a-InGaZnO (In:Ga:Zn = 3:1:1), O atom (bonded to 2 In and 1 Ga; 3.74 Å from the defect) at an O vacancy (charge 0; the missing O was bonded to 2 In and 1 Ga; nearest metals Ga at 1.6 Å, In at 1.9 Å, In at 2.6 Å, In at 3.5 Å and In at 3.7 Å) by HSE06 on r2SCAN geometries (remark: such values missed their lab check; a learned potential made the glass; it may ionize in a larger cell) -> C_Q (e²qQ/h) of ¹⁷O 5.76 MHz
reduced-density amorphous InGaZnO4 (ρ = 5.24 g cm⁻³), O atom (bonded to 1 In, 2 Ga and 1 Zn; 3.89 Å from the defect) at interstitial H (charge +1; as a hydroxyl; nearest metals Ga at 2.4 Å, Zn at 2.5 Å, In at 2.9 Å, Zn at 2.9 Å and Zn at 3.0 Å) by r2SCAN (remark: such values missed their lab check; a learned potential made the glass; includes a lasting rearrangement of the glass; the sign means little, as η is near 1) -> C_Q (e²qQ/h) of ¹⁷O -2.61 MHz, ηQ 0.93
amorphous indium-zinc oxide (1:1 In:Zn), O atom (neighbours Zn at 1.92 Å (which has 4 O), In at 2.18 Å (6 O), In at 2.23 Å (5 O), In at 2.38 Å (3 O); 3.76 Å from the defect) at an O vacancy (charge 0; the missing O was bonded to 2 In and 1 Zn; nearest metals In at 1.7 Å, Zn at 2.0 Å, In at 2.2 Å, In at 3.1 Å and Zn at 3.8 Å) by r2SCAN (remark: such values missed their lab check; a learned potential made the glass) -> C_Q (e²qQ/h) of ¹⁷O -1.46 MHz, ηQ 0.10
a-InGaZnO (In:Ga:Zn = 4:2:3), O atom (bonded to 2 In and 1 Zn; 3.08 Å from the defect) at an O vacancy (charge +2; the missing O was bonded to 1 In, 1 Ga and 1 Zn; nearest metals Zn at 2.1 Å, Ga at 2.4 Å, In at 2.5 Å, In at 3.0 Å and Zn at 3.0 Å) by r2SCAN (remark: such values missed their lab check; a learned potential made the glass) -> C_Q (e²qQ/h) of ¹⁷O 5.39 MHz, ηQ 0.21
amorphous In-Ga-Zn oxide (In:Ga:Zn = 1:1:4), O atom (bonded to 1 Ga and 2 Zn; to 1 Ga and 3 Zn without the defect; 3.29 Å from the defect) at interstitial H (charge -1; as H on metal; nearest metals In at 1.8 Å, Ga at 2.4 Å, Zn at 2.6 Å, Zn at 2.7 Å and Ga at 3.3 Å) by LAK on r2SCAN geometries (remark: such values missed their lab check; a learned potential made the glass; usually not the lowest form at this charge) -> C_Q (e²qQ/h) of ¹⁷O 2.75 MHz
a-InGaZnO (In:Ga:Zn = 3:1:2), O atom (bonded to 1 In, 1 Ga and 2 Zn at 1.95 to 2.24 Å), pristine, quenched model 2 by r2SCAN (remark: such values missed their lab check; a learned potential made the glass) -> C_Q (e²qQ/h) of ¹⁷O 1.45 MHz, ηQ 0.82
amorphous indium-gallium oxide (1:2 In:Ga), O atom (bonded to 3 Ga; 3.03 Å from the defect) at an O vacancy (charge 0; the missing O was bonded to 2 In and 2 Ga; nearest metals Ga at 1.8 Å, In at 1.8 Å, Ga at 2.2 Å, In at 2.8 Å and Ga at 3.5 Å) by HSE06 on r2SCAN geometries (remark: such values missed their lab check; a learned potential made the glass; includes a lasting rearrangement of the glass; the sign means little, as η is near 1) -> C_Q (e²qQ/h) of ¹⁷O 5.56 MHz
a-InGaZnO (In:Ga:Zn = 5:1:6), O atom (bonded to 1 In and 3 Zn at 1.96 to 2.15 Å), pristine, quenched model 1 by LAK on r2SCAN geometries (remark: such values missed their lab check; a learned potential made the glass) -> C_Q (e²qQ/h) of ¹⁷O 3.11 MHz
amorphous indium-gallium oxide (1:1 In:Ga), O atom (bonded to 3 Ga at 1.86 to 1.94 Å), pristine, quenched model 1 by r2SCAN (remark: such values missed their lab check; a learned potential made the glass) -> C_Q (e²qQ/h) of ¹⁷O 6.49 MHz, ηQ 0.35
amorphous indium-zinc oxide (1:3 In:Zn), O atom (bonded to 3 Zn at 1.86 to 1.95 Å), pristine, quenched model 1 by LAK on r2SCAN geometries (remark: such values missed their lab check; a learned potential made the glass) -> C_Q (e²qQ/h) of ¹⁷O 2.69 MHz
amorphous In-Ga-Zn oxide (In:Ga:Zn = 2:2:1), O atom (bonded to 2 In, 1 Ga and 1 Zn at 1.93 to 2.22 Å), defect-free, quenched sample 4 by r2SCAN (remark: such values missed their lab check; a learned potential made the glass) -> C_Q (e²qQ/h) of ¹⁷O 3.13 MHz, ηQ 0.32
amorphous indium-gallium oxide (2:1 In:Ga), O atom (bonded to 3 In and 1 Ga; 3.08 Å from the defect) at interstitial H (charge +1; as a hydroxyl; nearest metals Ga at 2.4 Å, In at 2.7 Å, Ga at 2.8 Å, Ga at 3.0 Å and In at 3.2 Å) by LAK on r2SCAN geometries (remark: such values missed their lab check; a learned potential made the glass) -> C_Q (e²qQ/h) of ¹⁷O 2.48 MHz
amorphous indium-zinc oxide (1:5 In:Zn), O atom (bonded to 1 In and 3 Zn; 3.50 Å from the defect) at an O vacancy (charge 0; the missing O was bonded to 1 In and 3 Zn; nearest metals Zn at 1.6 Å, Zn at 1.7 Å, In at 2.2 Å, Zn at 2.6 Å and Zn at 3.1 Å) by LAK on r2SCAN geometries (remark: such values missed their lab check; a learned potential made the glass; the sign means little, as η is near 1) -> C_Q (e²qQ/h) of ¹⁷O -3.85 MHz
amorphous gallium-zinc oxide (5:1 Ga:Zn), O atom (bonded to 3 Ga; 3.16 Å from the defect) at interstitial H (charge -1; as H on metal; nearest metals Ga at 1.7 Å, Ga at 2.0 Å, Ga at 2.5 Å, Zn at 2.9 Å and Ga at 3.1 Å) by HSE06 on r2SCAN geometries (remark: such values missed their lab check; a learned potential made the glass; usually not the lowest form at this charge) -> C_Q (e²qQ/h) of ¹⁷O 4.82 MHz
a-InGaZnO (In:Ga:Zn = 2:3:1), O atom (bonded to 2 Ga and 2 Zn; 3.97 Å from the defect) at interstitial H (charge +1; as a hydroxyl; nearest metals Ga at 2.4 Å, In at 2.4 Å, Zn at 2.5 Å, Ga at 2.6 Å and Ga at 2.9 Å) by LAK on r2SCAN geometries (remark: such values missed their lab check; a learned potential made the glass) -> C_Q (e²qQ/h) of ¹⁷O 3.57 MHz
a-InGaZnO (In:Ga:Zn = 2:1:3), O atom (bonded to 2 In and 2 Zn; 3.10 Å from the defect) at interstitial H (charge -1; as H on metal; nearest metals In at 1.7 Å, Ga at 2.6 Å, Zn at 2.7 Å, Ga at 2.8 Å and Zn at 3.1 Å) by LAK on r2SCAN geometries (remark: such values missed their lab check; a learned potential made the glass; usually not the lowest form at this charge; includes a lasting rearrangement of the glass) -> C_Q (e²qQ/h) of ¹⁷O 2.26 MHz
a-InGaZnO (In:Ga:Zn = 1:2:1), O atom (bonded to 1 Ga and 2 Zn; 3.49 Å from the defect) at an O vacancy (charge 0; the missing O was bonded to 1 In, 2 Ga and 1 Zn; nearest metals Ga at 1.6 Å, In at 1.6 Å, Zn at 1.9 Å, Ga at 3.2 Å and Ga at 3.2 Å) by HSE06 on r2SCAN geometries (remark: such values missed their lab check; a learned potential made the glass; includes a lasting rearrangement of the glass) -> C_Q (e²qQ/h) of ¹⁷O 4.30 MHz
a-InGaZnO (In:Ga:Zn = 10:1:1), O atom (bonded to 2 In, 1 Ga and 1 Zn at 2.00 to 2.33 Å), pristine, quenched model 1 by HSE06 on r2SCAN geometries (remark: such values missed their lab check; a learned potential made the glass) -> C_Q (e²qQ/h) of ¹⁷O 4.46 MHz
amorphous indium-gallium oxide (3:1 In:Ga), O atom (bonded to 3 In and 1 Ga; 2.73 Å from the defect) at an O vacancy holding one H (charge -1; as H on metal; the missing O was bonded to 2 In and 2 Ga; nearest metals Ga at 2.0 Å, In at 2.2 Å, In at 2.4 Å, Ga at 2.5 Å and Ga at 3.3 Å) by HSE06 on r2SCAN geometries (remark: such values missed their lab check; a learned potential made the glass; it may ionize in a larger cell; metals trap two of the electrons, and in HSE06 such forms are almost never as stable as charge +1; includes a lasting rearrangement of the glass) -> C_Q (e²qQ/h) of ¹⁷O -2.67 MHz
a-InGaZnO (In:Ga:Zn = 4:1:1), O atom (bonded to 2 In, 1 Ga and 1 Zn at 1.89 to 2.37 Å), pristine, quenched model 2 by LAK on r2SCAN geometries (remark: such values missed their lab check; a learned potential made the glass) -> C_Q (e²qQ/h) of ¹⁷O 0.99 MHz
a-InGaZnO (In:Ga:Zn = 3:2:1), O atom (bonded to 4 In; 3.26 Å from the defect) at interstitial H (charge -1; as H on metal; nearest metals In at 1.7 Å, Zn at 2.8 Å, In at 3.1 Å, Ga at 3.2 Å and Ga at 3.2 Å) by HSE06 on r2SCAN geometries (remark: such values missed their lab check; a learned potential made the glass; usually not the lowest form at this charge) -> C_Q (e²qQ/h) of ¹⁷O 1.57 MHz
a-InGaZnO (In:Ga:Zn = 1:3:2), O atom (bonded to 2 Ga and 1 Zn; 2.72 Å from the defect) at interstitial H (charge +1; as a hydroxyl; nearest metals Zn at 2.5 Å, In at 2.7 Å, Zn at 2.8 Å, Ga at 3.0 Å and Zn at 3.0 Å) by LAK on r2SCAN geometries (remark: such values missed their lab check; a learned potential made the glass) -> C_Q (e²qQ/h) of ¹⁷O 5.01 MHz
amorphous Ga2O3, O atom (bonded to 3 Ga; 3.97 Å from the defect) at interstitial H (charge -1; as a hydroxyl; nearest metals Ga at 2.4 Å, Ga at 2.7 Å, Ga at 3.6 Å, Ga at 3.7 Å and Ga at 3.7 Å) by LAK on r2SCAN geometries (remark: such values missed their lab check; a learned potential made the glass; metals trap two of the electrons, and in HSE06 such forms are almost never as stable as charge +1) -> C_Q (e²qQ/h) of ¹⁷O 4.65 MHz